| Crystal | Symmetry | System | Method | Remark | Result |
|---|---|---|---|---|---|
| hexagonal S1 Se1 Ta1 | P63mc, No. 186 | neutral vacancy on the S sublattice, 24-atom cell, μi = μi(pure element) | SevenNet-0 (machine-learned potential) | doubtful: it includes the strain energy of another functional's geometry | formation energy E_f 2.58 eV |
| o-zirconium ruthenium phosphide | - | (001)-oriented surface, t_film = 14.6 Å | SevenNet-0 (machine-learned potential) | - | surface energy σ 1.62 J/m^2 |